crystal, system, method, remark, "average As-Ga back-bond ICOHP before surface modification (bonds that stay intact, surface As that receives 1 added H) [eV]", "mean ICOHP per intact As–Ga back bond in the modified surface, surface As carrying 1 added H [eV]"
"HCl-covered GaAs(110) (0.7 HCl/nm², initially bare)", surface unit cell of 1.35 nm², r2SCAN+rVV10, from a provisional projection, -5.25, -4.79